DFT results

[GGA-PBE] HfWMoC2 in #160: ρ × λ parallel to the c axis = 9.863 10⁻¹⁶ Ω m²